Sr₂NbO₄ (I4/mmm, tetragonal)
functional: DFT-PBEsol
shear modulus: 65 GPa
Young's modulus of elasticity: 170 GPa

Ba₄BiAsO (I4mm, tetragonal)
functional: r²SCAN+rVV10
shear modulus: 20 GPa
Young's modulus of elasticity: 51 GPa

pyrochlore Y₂Hf₂O₇
functional: DFT (r2SCAN)
shear modulus: 103 GPa
Young's modulus of elasticity: 260 GPa

Sc₃AsTe₃ (P2₁/m, monoclinic)
functional: r²SCAN+rVV10
shear modulus: 33 GPa
Young's modulus of elasticity: 81 GPa